Calculated properties

InAlP2 (space group P-4m2) by r²SCAN+rVV10 → total magnetic moment per atom 0.00 Bohr magnetons per atom
Mg$_{2}$Ni$_{4}$GaBi (space group P4/mmm) by r²SCAN → total magnetic moment per atom 0.00 Bohr magnetons per atom
alpha-FeO(OH) by r²SCAN+rVV10 → total magnetic moment per atom 0.00 Bohr magnetons per atom
F3 Li2 Rb1 (space group Cmc21) by r²SCAN → total magnetic moment per atom 0.00 Bohr magnetons per atom
Ni4Ga3Al (space group R3) by GGA-PBE → total magnetic moment per atom 0.00 Bohr magnetons per atom
Mn2 O6 Pd1 Y1 (space group Cmmm) by r²SCAN → total magnetic moment per atom 0.70 Bohr magnetons per atom
C2 Ga1 Sc2 V1 (space group P-6m2) by r²SCAN → total magnetic moment per atom 0.00 Bohr magnetons per atom
ScRhP (space group Pnma) by GGA-PBE → total magnetic moment per atom 0.00 Bohr magnetons per atom
Mn$_{3}$FeSnAs (space group Pmm2) by r²SCAN → total magnetic moment per atom 0.96 Bohr magnetons per atom
Li$_{3}$AlSiO$_{5}$ (space group P2$_{1}$) by r²SCAN+D4 → total magnetic moment per atom 0.00 Bohr magnetons per atom
CsSbXeCl$_{6}$ (space group F$\bar{4}$3m) by r²SCAN → total magnetic moment per atom 0.00 Bohr magnetons per atom
AgZn$_{3}$BS$_{5}$ (space group P1) by r²SCANh → total magnetic moment per atom 0.00 Bohr magnetons per atom
Sr2FeSbO6 (space group P21/c) by GGA-PBE → total magnetic moment per atom 0.00 Bohr magnetons per atom
Tm3GeO (space group Pm-3m) by GGA-PBE (remark: 4f moments left out) → total magnetic moment per atom 0.00 Bohr magnetons per atom
ScMgSi (space group Pnma) by r²SCAN → total magnetic moment per atom 0.10 Bohr magnetons per atom
UNTe (space group P4/nmm) by GGA-PBE → total magnetic moment per atom 0.33 Bohr magnetons per atom
U$_{2}$BN (space group P$\bar{3}$m1) by r²SCAN → total magnetic moment per atom 0.00 Bohr magnetons per atom
CrVO$_{3}$ (space group C2/c) by GGA-PBE → total magnetic moment per atom 1.00 Bohr magnetons per atom
Mn$_{2}$Pt$_{4}$HgGa (space group Cmmm) by GGA-PBE → total magnetic moment per atom 0.00 Bohr magnetons per atom
TlAgHg$_{2}$S$_{4}$ (space group I$\bar{4}$) by r²SCAN+rVV10 → total magnetic moment per atom 0.00 Bohr magnetons per atom
Ag2MnGaTe4 (space group Pmn21) by r²SCAN → total magnetic moment per atom 0.00 Bohr magnetons per atom
LiSrScF$_{6}$ (space group C2) by r²SCAN → total magnetic moment per atom 0.00 Bohr magnetons per atom
CaFeF6 (space group P21) by r²SCAN+U (remark: the magnetic order is undecided) → total magnetic moment per atom 0.50 Bohr magnetons per atom
CoMoBr3Cl2 (space group P-1) by r²SCAN+rVV10 → total magnetic moment per atom 0.00 Bohr magnetons per atom